Calculated properties

MACE-MPA-0 (machine-learned potential) run on ordered Mg0.5Cd0.5O (space group #160) finished: mean atomic volume = 14.5 Å^3/atom
r2SCAN meta-GGA run on SnSi3 (space group Imm2), -1.6% uniaxial strain along [001] finished: lowest zone-centre optic mode frequency (negative when imaginary) = 51.01 cm⁻¹